Simulation summary

amorphous InGaZnO4 (cooled at 270 K/ps), O atom (bonded to 2 In and 1 Ga at 1.82 to 2.18 Å) (the higher in coupling of 2 such), defect-free, quenched sample 3 / LAK on r2SCAN geometries (remark: such values missed their lab check; a learned potential made the glass) / NQCC C_Q for ¹⁷O 4.90 MHz